First-principles data

Q: What does LAK ΔSCF on r2SCAN geometries give for a-InGaZnO4 (defect-free, quenched sample 7) (remark: such values missed their lab check; a learned potential made the glass)?
A: The change in the mean O 1s − In 3d binding energy difference relative to crystalline In2O3 is 0.19 eV, the Δ(ΔBE) vs. crystalline β-Ga2O3 (mean O 1s BE minus mean Ga 2p BE) is -0.14 eV and the change in the mean O 1s − Zn 2p binding energy difference relative to crystalline ZnO is -0.25 eV.